First-principles data

We ran r2SCAN on the A15 PtMo<sub>3</sub>(100) surface [Pm-3n, no. 223] (terminated by a half-occupied layer of Mo over Mo<sub>2</sub>Pt) and found that its outer atoms move out from slab middle (Mo) is -0.20 Å.
We ran r2SCAN on the Nb<sub>3</sub>AsTe<sub>3</sub>(0001) surface [P6<sub>3</sub>/m, no. 176] (terminated by Nb<sub>3</sub>AsTe<sub>3</sub> over Nb<sub>3</sub>AsTe<sub>3</sub>) and found that its outer atoms move out from slab middle (Nb) is -0.34 Å, its outer atoms move out from slab middle (As) is 0.00 Å and its outer atoms move out from slab middle (Te) is 0.60 Å.
When the anti-CdI2-type Ag<sub>2</sub>F(10-10) surface (terminated by Ag over F) is calculated with r2SCAN, the outer atoms move out from slab middle (Ag) is -0.43 Å.
When the (010) surface of Mg3MoN4 [Pmn21] (ending in Mg2N2 over MgMoN) is calculated with r2SCAN, the outer atoms move out from slab middle (N) is -0.06 Å and the outer atoms move out from slab middle (Mg) is -0.23 Å.
When the Co<sub>4</sub>YB<sub>4</sub>(101) surface [P4<sub>2</sub>/nmc, no. 137] (terminated by a half-occupied layer of Y<sub>2</sub>B<sub>2</sub> over Co, Co<sub>2</sub>B<sub>3</sub>, Co, Co, Co<sub>2</sub>B<sub>3</sub>, Co, Y<sub>2</sub>B<sub>2</sub> and Co) is calculated with r2SCAN, the outer atoms move out from slab middle (B) is -0.29 Å and the outer atoms move out from slab middle (Y) is 0.01 Å.
We ran r2SCAN on the (11-21) surface of TaV2B6 [P6/mmm] (ending in 3 B over TaV2) and found that its outer atoms move out from slab middle (B) is -0.04 Å.
When the PtAgF<sub>5</sub>(11-1) surface [C2/c, no. 15] (terminated by Ag over F) is calculated with r2SCAN, the outer atoms move out from slab middle (Ag) is -0.22 Å.
We ran r2SCAN+rVV10 on the SnGeTe<sub>2</sub>(10-11) surface [R-3m, no. 166] (terminated by a half-occupied layer of Sn over Te) and found that its outer atoms move out from slab middle (Sn) is -0.24 Å.
When the Sn<sub>2</sub>PdCa(100) surface [Cmcm, no. 63] (terminated by Sn2PdCa over Sn2PdCa) is calculated with r2SCAN, the outer atoms move out from slab middle (Ca) is -0.04 Å, the outer atoms move out from slab middle (Pd) is -0.21 Å and the outer atoms move out from slab middle (Sn) is 0.16 Å.
When the SnBa<sub>2</sub>(001) surface [Pnma, no. 62] (terminated by Ba over Sn) is calculated with r2SCAN, the outer atoms move out from slab middle (Ba) is -0.12 Å.
When the AlBa<sub>2</sub>S<sub>4</sub>(100) surface [P-1, no. 2] (terminated by S over AlS) is calculated with r2SCAN+rVV10, the outer atoms move out from slab middle (S) is -0.11 Å.
When the (01-12) surface of Ni3AuSi6 [R-3m] (ending in Si over Si and NiSi) is calculated with r2SCAN, the outer atoms move out from slab middle (Si) is -0.40 Å.
We ran r2SCAN on the (0001) surface of YbB2 [P6/mmm] (ending in half a plane of Yb over 2 B) and found that its outer atoms move out from slab middle (Yb) is -0.09 Å.
When the NiErSi<sub>3</sub>(131) surface [Cmmm, no. 65] (terminated by NiSi<sub>3</sub> over 2 Er) is calculated with r2SCAN, the outer atoms move out from slab middle (Ni) is -0.27 Å.
When the (010) surface of CuGaTeSe [Cc] (ending in Cu over GaTeSe) is calculated with r2SCAN+rVV10, the outer atoms move out from slab middle (Cu) is -0.67 Å.
We ran r2SCAN on the ZnGeAsP(010) surface [Cc, no. 9] (terminated by ZnGeAsP over ZnGeAsP) and found that its outer atoms move out from slab middle (Ge) is -0.42 Å, its outer atoms move out from slab middle (P) is 0.07 Å, its outer atoms move out from slab middle (As) is 0.38 Å and its outer atoms move out from slab middle (Zn) is -0.46 Å.